DFT results

r2SCAN gives Cl substituting for Al at the coincidence interface of Al-terminated θ-CuAl2(001) with Ti(0001) (preferred site, one solute per 1.08 nm², interface cell of 3:15 surface cells, relative rotation 15°, strain applied to Ti 0.1% and -3.6%) (remark: an idealized interface, with no sites tried inside the Ti; the partner has distorted; the host has moments that may be an artifact; the interface was relaxed in a higher electronic state) a shortest Cl-Ti distance from the solute of 2.37 Å, a shortest Cl-Cu distance from the solute of 2.71 Å, a shortest Cl-Al distance from the solute of 2.71 Å, a Hirshfeld spin moment of the Cl solute of 0.00 μ_B and a Voronoi cell volume of the Cl solute of 17.7 Å³.